Calculated properties

MACE-MPA-0 (machine-learned potential) run on copper aluminum telluride [R3m] finished: elastic stiffness constant C44 = 14.46 GPa, ν_VRH = 0.332, speed of sound (longitudinal, polycrystalline) = 3.726 km/s, polycrystalline transverse sound velocity = 1.870 km/s, Debye temperature derived from elastic moduli = 205.1 K [expt.: CuAlTe2 (chalcopyrite, I-42d): Debye temperature 303 K]